Relaxed structures from a DFT study of interstitial O near the interface of SiO2 on GaN(1-100)

They can include metastable forms and reference structures, such as a clean host or a free molecule. Learned potentials proposed many of the starting structures, and made any amorphous part.

A periodic cell (Ga80H4N80O71Si35, charge +2), relaxed in r2SCAN:
270
Lattice="12.7344 0 0 0 10.3688 0 -0.7418 0.9081 25.2844" pbc="T T T"
N 10.88 4.705 0.403
Ga 10.896 2.734 0.567
N 4.559 4.849 0.619
Ga 10.93 7.943 0.616
Ga 1.381 8.052 0.584
N 10.845 9.892 0.633
N 1.456 10.04 0.587
Ga 1.395 2.804 0.66
N 7.693 4.613 0.681
N 1.384 4.756 0.654
Ga 7.706 8.028 0.671
Ga 4.582 2.893 0.778
Ga 4.529 8.073 0.783
N 4.612 10.022 0.812
Ga 7.718 2.704 0.917
N 7.685 9.987 0.886
Ga 12.468 5.431 1.441
Ga 12.514 0.247 1.464
Ga 9.319 5.355 1.505
N 12.502 2.196 1.559
Ga 6.155 5.427 1.632
Ga 2.954 5.488 1.576
N 9.312 7.309 1.564
N 12.537 7.382 1.579
Ga 9.338 0.219 1.693
Ga 2.978 0.295 1.667
N 2.973 2.246 1.671
N 9.392 2.158 1.704
N 2.904 7.428 1.666
N 6.142 7.375 1.668
Ga 6.134 0.276 1.817
N 6.102 2.211 1.82
N 12.494 4.799 3.34
Ga 12.502 2.835 3.388
N 2.953 4.832 3.433
N 9.321 4.773 3.391
Ga 9.291 7.974 3.378
Ga 12.519 8.021 3.397
N 12.529 9.979 3.362
Ga 9.352 2.821 3.492
Ga 2.964 2.877 3.481
N 6.133 4.809 3.484
Ga 2.934 8.039 3.474
Ga 6.136 8.011 3.5
N 9.338 9.926 3.506
N 2.964 9.994 3.486
Ga 6.139 2.86 3.59
N 6.139 9.956 3.6
Ga 10.961 0.226 4.337
Ga 1.356 0.29 4.329
Ga 1.333 5.439 4.335
Ga 10.917 5.398 4.304
N 10.899 7.357 4.295
Ga 7.761 0.236 4.436
Ga 4.534 0.265 4.446
N 1.35 2.233 4.361
N 7.766 2.19 4.44
N 10.95 2.167 4.381
Ga 7.749 5.42 4.372
Ga 4.534 5.453 4.392
N 1.336 7.402 4.43
N 4.524 7.402 4.424
N 7.74 7.37 4.401
N 4.527 2.216 4.454
Ga 10.67 8.064 6.031
Ga 1.381 2.804 6.204
Ga 10.901 2.753 6.208
N 10.868 4.706 6.152
N 1.356 4.787 6.195
N 4.546 4.813 6.237
N 7.743 4.785 6.221
Ga 7.695 8.018 6.238
Ga 1.564 8.155 6.174
N 10.956 9.947 6.214
N 1.417 10.07 6.193
Ga 7.756 2.832 6.261
Ga 4.559 2.862 6.267
Ga 4.584 8.039 6.259
N 4.559 9.983 6.274
N 7.759 9.962 6.268
O 11.977 6.983 7.015
Ga 12.458 5.076 7.133
Ga 2.946 5.442 7.149
Ga 9.329 5.404 7.148
N 9.293 7.368 7.144
Ga 2.989 0.287 7.185
Ga 6.159 0.256 7.168
N 2.963 2.226 7.161
N 6.16 2.207 7.169
N 9.339 2.176 7.191
N 12.512 2.189 7.162
Ga 6.155 5.424 7.156
N 3.003 7.399 7.225
N 6.14 7.376 7.183
Ga -0.186 10.58 7.169
Ga 9.35 10.602 7.172
N 0.252 7.711 7.515
Ga -0.214 2.798 9.022
Ga 6.179 2.847 9.003
Ga 9.348 2.838 9.031
Ga 2.981 2.863 8.987
N -0.201 4.777 9.013
N 2.966 4.819 8.982
N 6.183 4.8 8.996
N 9.371 4.793 8.993
Ga 6.174 8.021 9.026
Ga 9.399 8.016 8.994
N -0.174 10.008 9.05
N 2.978 9.98 9.007
N 6.165 9.971 8.989
N 9.374 9.967 8.996
Ga 3.004 8.036 9.104
Ga -0.074 8.095 9.377
N 1.397 2.19 9.883
N 4.578 2.194 9.877
Ga 4.58 5.449 9.896
Ga 1.397 5.459 9.946
N 7.798 7.362 9.873
Ga 4.581 10.605 9.927
Ga 7.753 10.627 9.894
N 7.754 2.214 9.96
N 10.934 2.203 9.962
Ga 7.782 5.408 9.95
Ga 10.942 5.412 9.969
N 4.592 7.398 10.004
N 10.989 7.374 9.977
Ga 1.437 10.615 9.988
Ga 10.934 10.621 9.95
N 1.507 7.402 10.222
Ga 1.386 2.875 11.676
Ga 4.571 2.852 11.684
N 1.37 4.826 11.744
N 4.571 4.808 11.692
Ga 7.791 8.032 11.67
N 4.55 9.959 11.745
N 7.74 9.979 11.686
Ga 7.725 2.836 11.832
Ga 10.949 2.855 11.813
N 7.798 4.777 11.803
N 10.92 4.801 11.815
Ga 10.962 7.998 11.835
N 1.403 9.937 11.805
N 10.961 9.948 11.752
Ga 4.6 8.021 11.882
Ga 1.469 8.012 12.143
N 2.967 2.224 12.538
N -0.154 2.146 12.628
N 6.27 7.332 12.637
Ga 9.334 10.586 12.627
N 6.102 2.14 12.728
N 9.346 2.15 12.664
Ga 3 5.411 12.683
Ga 6.162 5.378 12.674
N 9.329 7.417 12.681
Ga -0.198 10.552 12.736
Ga 2.991 10.632 12.725
Ga 6.16 10.55 12.692
Ga -0.204 5.367 12.788
Ga 9.349 5.435 12.836
N -0.226 7.319 12.947
N 3.128 7.366 13.15
H 9.368 2.426 13.649
Si 2.905 2.86 14.193
O 2.888 4.445 14.179
O 5.99 4.406 14.194
O 6.104 9.536 14.204
O 9.17 9.774 14.215
H 2.934 10.238 14.212
Si 0.042 2.748 14.275
Si 5.771 2.832 14.346
O -0.18 4.33 14.278
Si 6.388 7.964 14.292
Si 9.228 8.179 14.297
O -0.193 9.605 14.296
O 9.47 5.014 14.595
Si 12.167 8.069 14.563
O 1.519 2.276 14.791
O 4.286 2.339 14.832
Si 3.651 7.472 14.937
O 7.843 7.597 14.925
O 5.23 7.077 14.983
O 10.618 7.755 14.972
O 11.653 1.896 15.056
O 6.697 2.132 15.425
O 3.688 8.931 15.689
O 0.184 7.364 15.789
O 2.863 6.44 15.882
Si 9.363 4.691 16.175
O 7.9 4.119 16.52
Si 11.367 2.265 16.609
O 10.38 3.51 16.595
Si 7.284 2.675 16.832
O 8.262 1.449 17.129
O 9.632 5.866 17.243
O 0.038 2.703 17.256
Si 3.899 9.19 17.309
O 10.786 1.003 17.422
Si 0.107 7.59 17.414
Si 2.799 6.421 17.521
O 0.398 9.174 17.576
O 2.788 10.314 17.658
O 1.258 6.598 17.977
O 3.644 7.729 17.976
O 5.292 9.657 18.01
O 6.298 2.912 18.068
Si 9.363 1.05 18.201
O 3.442 5.106 18.195
O 11.482 7.294 18.209
Si 1.43 10.003 18.491
Si 10.121 6.529 18.63
Si 0.427 2.514 18.815
O 9.029 10 18.809
O 0.808 0.976 19.088
O 1.634 3.486 19.113
O 8.931 7.488 19.144
O 9.399 2.222 19.321
O 4.139 2.774 19.361
Si 3.109 4.006 19.351
Si 5.726 2.541 19.523
Si 5.632 9.842 19.617
O 11.931 2.942 19.748
O 1.823 9.008 19.677
Si 8.546 8.878 19.847
O 6.046 1.01 19.883
O 10.438 5.58 19.929
O 6.933 8.962 20.055
Si 10.584 2.382 20.418
O 4.309 9.533 20.524
O 6.359 3.433 20.729
O 3.158 4.626 20.834
Si 2.906 8.755 20.825
O 3.266 7.2 20.876
O 10.889 0.898 20.951
O 8.157 5.33 21.149
O 5.476 5.855 21.219
O 9.415 9.075 21.222
Si 9.754 5.061 21.31
O 10.07 3.478 21.484
Si 6.676 4.801 21.52
Si 3.873 5.879 21.511
O 12.054 8.967 21.768
Si 10.709 9.893 21.779
O 2.065 9.128 22.149
O 10.33 5.748 22.702
Si 0.58 9.274 22.773
O 3.481 5.803 23.098
O 0.307 10.862 23.102
O 6.683 4.694 23.154
O 10.527 10.407 23.303
O 2.623 0.897 23.83
O 8.206 11.033 23.815
O 5.42 11.073 23.872
O 8.257 6.638 23.954
Si 9.866 6.468 24.077
O 5.622 6.852 24.137
O 0.54 8.417 24.148
Si 1.086 1.292 24.234
Si 6.884 5.869 24.229
Si 9.744 1.032 24.259
O 10.088 2.597 24.349
Si 4.026 6.639 24.348
O 0.776 2.855 24.35
O 10.453 7.918 24.355
H 6.998 8.753 24.432
Si 6.853 1.176 24.517
Si 4.024 1.311 24.477
O 4.08 2.905 24.53
O 3.453 8.115 24.511
O 6.954 2.747 24.641
H 0.676 6.006 24.972

A periodic cell (Ga80H4N80O71Si35, charge +2), relaxed in r2SCAN:
270
Lattice="12.7344 0 0 0 10.3688 0 -0.7418 0.9081 25.2844" pbc="T T T"
N 10.893 4.722 0.402
Ga 10.907 2.75 0.566
N 1.399 4.77 0.648
N 4.58 4.865 0.617
Ga 10.94 7.96 0.603
Ga 1.399 8.066 0.573
N 10.853 9.91 0.625
N 1.47 10.053 0.577
Ga 1.408 2.817 0.652
N 7.71 4.631 0.684
Ga 7.727 8.043 0.681
Ga 4.599 2.908 0.775
Ga 4.56 8.092 0.767
N 4.628 10.039 0.801
Ga 7.731 2.722 0.918
N 7.693 10.004 0.875
Ga 12.482 5.446 1.436
Ga 12.525 0.263 1.454
Ga 9.338 5.371 1.516
N 12.515 2.212 1.552
Ga 6.172 5.443 1.638
Ga 2.972 5.495 1.571
N 9.335 7.325 1.571
N 2.932 7.438 1.637
N 12.551 7.398 1.554
Ga 9.346 0.237 1.686
Ga 2.993 0.311 1.656
N 9.404 2.178 1.706
N 2.986 2.26 1.662
N 6.162 7.393 1.669
Ga 6.146 0.292 1.816
N 6.115 2.228 1.82
N 12.508 4.817 3.333
Ga 12.513 2.856 3.382
N 2.974 4.836 3.425
N 9.346 4.797 3.405
Ga 9.31 7.998 3.391
Ga 12.533 8.038 3.371
Ga 2.983 8.056 3.439
N 12.531 9.999 3.351
Ga 9.362 2.846 3.496
Ga 2.98 2.883 3.477
N 6.154 4.823 3.488
Ga 6.158 8.025 3.509
N 2.979 10.008 3.471
N 9.342 9.95 3.495
Ga 6.152 2.873 3.593
N 6.151 9.971 3.595
Ga 1.363 0.3 4.313
Ga 10.959 0.269 4.321
Ga 1.351 5.441 4.321
Ga 10.947 5.429 4.322
N 1.382 7.401 4.331
N 10.924 7.385 4.285
Ga 4.544 0.273 4.446
Ga 7.77 0.251 4.44
N 1.361 2.243 4.353
N 7.778 2.208 4.444
N 10.963 2.213 4.384
Ga 7.769 5.439 4.382
Ga 4.549 5.462 4.393
N 4.543 7.411 4.419
N 7.762 7.388 4.408
N 4.538 2.226 4.453
Ga 1.555 8.147 6.096
Ga 10.772 8.113 6.059
Ga 1.385 2.802 6.202
Ga 10.923 2.792 6.22
N 1.365 4.786 6.188
N 4.554 4.82 6.24
N 7.769 4.806 6.231
N 10.934 4.778 6.192
N 10.919 10.041 6.181
N 1.413 10.068 6.174
Ga 4.563 2.867 6.269
Ga 7.763 2.852 6.267
Ga 4.57 8.033 6.266
Ga 7.74 8.022 6.255
N 4.555 9.982 6.269
N 7.758 9.972 6.269
N 12.529 7.747 6.721
Ga 2.945 5.443 7.146
Ga -0.202 10.57 7.144
Ga 2.982 0.277 7.176
Ga 9.339 0.262 7.17
N 2.965 2.219 7.157
N 6.165 2.21 7.166
N 9.348 2.208 7.192
N 12.521 2.185 7.168
Ga 12.515 5.075 7.213
Ga 6.167 5.433 7.159
Ga 9.362 5.426 7.163
N 2.943 7.404 7.197
N 6.152 7.384 7.176
N 9.375 7.385 7.15
Ga 6.155 10.623 7.165
O -0.189 6.952 7.805
Ga -0.225 2.744 9.041
Ga 2.967 2.843 8.987
Ga 6.171 2.842 9.004
Ga 9.343 2.833 9.04
N 2.95 4.803 8.979
N 6.174 4.795 8.997
N 9.365 4.788 9.005
Ga 6.154 8.017 9.022
Ga 9.383 8.014 9.004
N -0.194 9.929 9.005
N 2.963 9.965 8.995
N 6.152 9.967 8.987
N 9.359 9.964 8.99
N -0.215 4.692 9.085
Ga 2.964 8.024 9.079
Ga -0.154 8.062 9.446
N 1.391 2.149 9.891
N 4.568 2.183 9.874
Ga 4.565 5.438 9.893
N 7.777 7.355 9.87
Ga 4.563 10.593 9.92
Ga 7.741 10.619 9.893
Ga 10.928 10.589 9.945
N 7.745 2.206 9.961
N 10.918 2.167 9.975
Ga 1.385 5.424 9.96
Ga 7.771 5.402 9.954
Ga 10.924 5.381 10.004
N 10.927 7.347 10.048
N 4.558 7.388 9.986
Ga 1.409 10.572 9.969
N 1.46 7.375 10.195
Ga 1.376 2.849 11.678
Ga 4.558 2.837 11.684
N 4.557 4.794 11.691
Ga 7.772 8.02 11.672
N 4.533 9.944 11.738
N 7.725 9.965 11.685
Ga 7.712 2.823 11.834
Ga 10.936 2.828 11.825
N 1.361 4.804 11.76
N 7.785 4.765 11.807
N 10.903 4.773 11.844
N 1.383 9.91 11.795
N 10.947 9.931 11.757
Ga 4.578 8.008 11.87
Ga 10.928 7.983 11.883
Ga 1.445 7.993 12.144
N 2.958 2.206 12.541
N -0.164 2.125 12.638
N 6.247 7.32 12.633
Ga 9.317 10.572 12.631
N 6.09 2.126 12.729
N 9.329 2.133 12.672
Ga 2.99 5.391 12.692
Ga 6.146 5.365 12.674
N 9.294 7.4 12.707
Ga -0.21 10.532 12.737
Ga 6.142 10.536 12.686
Ga 2.972 10.611 12.721
Ga -0.217 5.344 12.804
Ga 9.33 5.418 12.851
N -0.245 7.298 12.964
N 3.106 7.351 13.146
H 9.348 2.408 13.658
Si 2.9 2.838 14.197
O 2.888 4.424 14.188
O 5.979 4.391 14.194
O 6.08 9.524 14.2
O 9.146 9.764 14.221
H 2.912 10.222 14.205
Si 0.037 2.728 14.284
Si 5.763 2.817 14.347
O -0.18 4.31 14.295
Si 6.364 7.952 14.29
Si 9.2 8.169 14.316
O -0.208 9.59 14.301
O 9.465 5.01 14.611
Si 12.148 8.057 14.576
O 1.515 2.254 14.797
O 4.281 2.318 14.836
Si 3.63 7.464 14.936
O 7.812 7.59 14.941
O 5.205 7.059 14.976
O 10.597 7.751 14.985
O 11.645 1.884 15.069
O 6.693 2.125 15.428
O 3.678 8.921 15.691
O 0.164 7.356 15.804
O 2.84 6.436 15.886
Si 9.359 4.686 16.189
O 7.897 4.111 16.529
Si 11.368 2.265 16.62
O 10.382 3.511 16.611
Si 7.282 2.666 16.834
O 8.266 1.443 17.127
O 0.044 2.704 17.258
O 9.623 5.865 17.255
Si 3.893 9.184 17.309
O 10.79 1.007 17.442
Si 0.096 7.59 17.426
Si 2.786 6.419 17.526
O 0.391 9.175 17.581
O 2.784 10.311 17.658
O 1.248 6.599 17.991
O 3.636 7.724 17.979
O 5.286 9.653 18.012
O 6.3 2.901 18.074
Si 9.36 1.048 18.207
O 3.43 5.105 18.199
O 11.472 7.299 18.223
Si 1.426 10.005 18.491
Si 10.115 6.527 18.641
Si 0.425 2.516 18.819
O 9.028 9.993 18.81
O 0.808 0.979 19.091
O 1.626 3.49 19.136
O 8.925 7.482 19.161
O 9.383 2.217 19.33
O 4.134 2.77 19.355
Si 3.105 4.004 19.357
Si 5.72 2.539 19.528
Si 5.629 9.84 19.618
O 11.919 2.944 19.739
O 1.818 9.012 19.679
O 6.036 1.008 19.893
O 10.437 5.574 19.935
Si 8.544 8.877 19.853
O 6.931 8.964 20.059
Si 10.578 2.381 20.417
O 4.309 9.523 20.527
O 6.345 3.438 20.734
O 3.175 4.619 20.842
Si 2.905 8.751 20.821
O 10.894 0.896 20.942
O 3.251 7.192 20.87
O 8.159 5.322 21.16
O 5.483 5.87 21.212
O 9.413 9.08 21.228
Si 9.757 5.056 21.317
O 10.072 3.473 21.49
Si 6.672 4.806 21.523
Si 3.881 5.882 21.508
O 12.056 8.972 21.767
Si 10.71 9.898 21.778
O 2.07 9.129 22.147
O 10.342 5.747 22.703
Si 0.583 9.281 22.767
O 3.501 5.814 23.099
O 0.318 10.869 23.097
O 6.667 4.71 23.159
O 10.537 10.422 23.3
O 2.636 0.915 23.819
O 8.216 11.055 23.804
O 8.268 6.641 23.942
O 5.433 11.092 23.86
Si 9.877 6.476 24.074
O 5.641 6.881 24.142
O 0.549 8.421 24.14
Si 1.098 1.305 24.225
Si 6.894 5.884 24.231
Si 9.754 1.051 24.253
O 10.097 2.616 24.346
O 0.785 2.867 24.342
Si 4.045 6.653 24.346
O 10.456 7.932 24.342
H 7.068 8.758 24.442
Si 6.864 1.195 24.509
Si 4.037 1.329 24.466
O 4.094 2.924 24.523
O 3.47 8.133 24.498
O 6.969 2.766 24.641
H 0.692 6.022 24.967

A periodic cell (Ga80H4N80O71Si35, charge +2), relaxed in r2SCAN:
270
Lattice="12.7344 0 0 0 10.3688 0 -0.7418 0.9081 25.2844" pbc="T T T"
N 10.883 4.699 0.405
Ga 10.898 2.728 0.57
N 4.563 4.846 0.617
Ga 10.934 7.937 0.622
Ga 1.383 8.048 0.586
N 10.846 9.886 0.635
N 1.457 10.034 0.59
Ga 1.396 2.798 0.664
N 7.696 4.609 0.68
N 1.386 4.75 0.656
Ga 7.712 8.023 0.685
Ga 4.585 2.889 0.78
Ga 4.534 8.07 0.781
N 4.612 10.018 0.815
Ga 7.72 2.7 0.917
N 7.684 9.983 0.886
Ga 12.471 5.424 1.447
Ga 12.514 0.24 1.47
Ga 9.322 5.348 1.509
N 12.504 2.189 1.562
Ga 6.158 5.422 1.634
Ga 2.957 5.48 1.577
N 9.319 7.301 1.57
N 12.543 7.375 1.581
Ga 9.34 0.213 1.697
Ga 2.978 0.291 1.671
N 2.975 2.241 1.673
N 9.392 2.152 1.704
N 2.908 7.422 1.661
N 6.145 7.371 1.666
Ga 6.135 0.272 1.82
N 6.104 2.208 1.82
N 12.496 4.792 3.342
Ga 12.5 2.828 3.393
N 2.957 4.825 3.432
N 9.321 4.765 3.389
Ga 9.296 7.971 3.392
Ga 12.518 8.012 3.404
N 12.528 9.97 3.366
Ga 9.355 2.814 3.496
Ga 2.966 2.87 3.486
N 6.136 4.804 3.483
Ga 2.946 8.034 3.465
Ga 6.141 8.006 3.499
N 9.338 9.922 3.508
N 2.963 9.989 3.49
Ga 6.142 2.855 3.592
N 6.14 9.952 3.601
Ga 10.959 0.22 4.346
Ga 1.35 0.284 4.332
Ga 1.336 5.426 4.338
Ga 10.915 5.39 4.311
N 10.899 7.348 4.289
Ga 7.762 0.231 4.44
Ga 4.536 0.261 4.448
N 1.351 2.226 4.367
N 7.766 2.186 4.442
N 10.951 2.159 4.382
Ga 4.538 5.448 4.393
Ga 7.752 5.415 4.373
N 1.346 7.392 4.427
N 4.531 7.398 4.421
N 7.741 7.365 4.4
N 4.528 2.212 4.455
N 10.861 4.694 6.147
Ga 10.757 8.049 6.07
Ga 1.647 8.16 6.142
Ga 1.37 2.807 6.214
Ga 10.905 2.758 6.212
N 1.361 4.779 6.194
N 4.55 4.808 6.237
N 7.742 4.782 6.221
Ga 7.725 8.013 6.236
N 1.407 10.046 6.198
N 10.956 9.954 6.219
Ga 7.76 2.83 6.263
Ga 4.561 2.859 6.267
Ga 4.61 8.033 6.258
N 4.558 9.981 6.275
N 7.761 9.959 6.27
N 12.13 7.053 6.944
Ga 12.445 5.174 7.119
Ga 2.95 5.437 7.145
Ga 9.336 5.398 7.144
Ga 2.986 0.288 7.187
N 2.96 2.225 7.161
N 6.16 2.206 7.17
N 9.339 2.175 7.194
N 12.512 2.175 7.164
Ga 6.16 5.423 7.156
N 3.027 7.398 7.214
N 6.163 7.376 7.182
N 9.314 7.36 7.153
Ga -0.194 10.574 7.183
Ga 6.162 10.623 7.169
Ga 9.354 10.602 7.172
O 0.343 7.774 7.576
Ga -0.218 2.812 9.009
Ga 9.345 2.845 9.03
Ga 2.979 2.871 8.985
Ga 6.178 2.851 9.003
N -0.205 4.783 9.005
N 2.963 4.828 8.981
N 6.182 4.804 8.998
N 9.369 4.799 8.996
Ga 6.173 8.025 9.024
Ga 9.395 8.024 8.992
N 2.97 9.988 9.008
N 6.162 9.975 8.991
N 9.372 9.973 9.001
Ga 2.997 8.045 9.093
N -0.184 10.033 9.071
Ga -0.098 8.163 9.447
N 1.394 2.209 9.883
N 4.575 2.2 9.876
Ga 7.781 5.415 9.949
Ga 1.385 5.466 9.934
Ga 4.577 5.456 9.892
N 7.796 7.369 9.875
Ga 4.576 10.612 9.925
Ga 7.751 10.633 9.894
N 7.751 2.219 9.961
N 10.931 2.222 9.964
Ga 10.944 5.415 9.966
N 4.584 7.406 9.998
N 10.985 7.381 9.979
Ga 1.431 10.639 9.992
Ga 10.927 10.646 9.958
N 1.484 7.416 10.202
Ga 1.383 2.89 11.672
Ga 4.569 2.861 11.682
N 1.366 4.842 11.738
N 4.57 4.816 11.69
Ga 7.787 8.042 11.67
N 4.548 9.968 11.745
N 7.737 9.988 11.689
Ga 7.723 2.844 11.831
Ga 10.947 2.868 11.813
N 7.796 4.785 11.803
N 10.918 4.814 11.816
Ga 10.95 8.008 11.845
N 1.405 9.946 11.81
N 10.956 9.959 11.758
Ga 4.597 8.031 11.876
Ga 1.467 8.026 12.148
N 2.964 2.237 12.536
N -0.156 2.157 12.627
N 6.265 7.341 12.634
Ga 9.329 10.597 12.633
N 6.099 2.15 12.729
N 9.344 2.16 12.666
Ga 2.997 5.421 12.676
Ga 6.16 5.387 12.672
N 9.322 7.425 12.685
Ga -0.201 10.562 12.738
Ga 2.991 10.644 12.732
Ga 6.157 10.559 12.692
Ga -0.206 5.378 12.787
Ga 9.345 5.442 12.837
N -0.229 7.331 12.948
N 3.123 7.376 13.145
H 9.365 2.44 13.65
Si 2.903 2.873 14.19
O 5.992 4.416 14.194
O 2.883 4.458 14.174
O 6.099 9.543 14.204
O 9.162 9.783 14.22
H 2.947 10.266 14.22
Si 0.041 2.759 14.273
Si 5.77 2.842 14.345
O -0.181 4.341 14.277
Si 6.383 7.972 14.29
Si 9.221 8.188 14.301
O -0.194 9.614 14.299
O 9.473 5.019 14.596
Si 12.162 8.079 14.566
O 1.518 2.289 14.791
O 4.283 2.356 14.833
Si 3.646 7.48 14.934
O 7.835 7.603 14.926
O 5.223 7.082 14.977
O 10.613 7.765 14.973
O 11.652 1.907 15.055
O 6.692 2.138 15.425
O 3.687 8.937 15.691
O 0.178 7.373 15.792
O 2.856 6.449 15.879
Si 9.365 4.695 16.175
O 7.903 4.121 16.518
Si 11.369 2.272 16.609
O 10.385 3.519 16.601
Si 7.286 2.678 16.83
O 8.265 1.452 17.123
O 9.63 5.872 17.243
O 0.043 2.704 17.256
Si 3.897 9.193 17.309
O 10.788 1.008 17.421
Si 0.102 7.596 17.416
Si 2.793 6.426 17.518
O 0.394 9.18 17.581
O 2.786 10.317 17.66
O 1.254 6.604 17.978
O 3.641 7.731 17.977
O 5.289 9.661 18.011
O 6.305 2.915 18.07
Si 9.363 1.051 18.197
O 3.436 5.11 18.189
O 11.478 7.3 18.213
Si 1.429 10.008 18.494
Si 10.119 6.532 18.631
Si 0.427 2.518 18.817
O 9.031 9.997 18.8
O 0.811 0.981 19.094
O 1.631 3.493 19.121
O 8.926 7.486 19.148
O 9.396 2.216 19.323
Si 3.108 4.01 19.347
O 4.138 2.777 19.35
Si 5.725 2.545 19.522
Si 5.63 9.846 19.617
O 11.926 2.945 19.743
O 1.822 9.012 19.679
Si 8.546 8.88 19.843
O 6.042 1.014 19.885
O 10.436 5.58 19.929
O 6.933 8.968 20.054
Si 10.583 2.381 20.417
O 4.309 9.534 20.527
O 6.352 3.438 20.73
O 3.169 4.628 20.831
Si 2.906 8.757 20.825
O 3.264 7.201 20.877
O 10.895 0.898 20.952
O 8.159 5.328 21.156
O 5.482 5.865 21.217
O 9.415 9.079 21.217
Si 9.757 5.06 21.311
O 10.071 3.477 21.484
Si 6.675 4.804 21.521
Si 3.88 5.882 21.508
O 12.053 8.965 21.768
Si 10.709 9.893 21.777
O 2.064 9.128 22.15
O 10.336 5.746 22.703
Si 0.579 9.272 22.773
O 3.493 5.802 23.096
O 0.306 10.859 23.107
O 6.673 4.696 23.156
O 10.525 10.402 23.303
O 2.622 0.893 23.832
O 8.206 11.03 23.817
O 5.42 11.065 23.874
O 8.261 6.631 23.951
Si 9.871 6.462 24.079
O 5.629 6.862 24.142
O 0.543 8.413 24.148
Si 1.086 1.288 24.237
Si 6.887 5.869 24.231
Si 9.745 1.027 24.262
Si 4.032 6.639 24.348
O 10.089 2.591 24.351
O 0.777 2.851 24.353
O 10.456 7.914 24.359
H 7.047 8.745 24.443
Si 6.852 1.171 24.519
Si 4.024 1.305 24.479
O 4.082 2.9 24.53
O 3.455 8.114 24.507
O 6.952 2.743 24.64
H 0.677 5.999 24.973
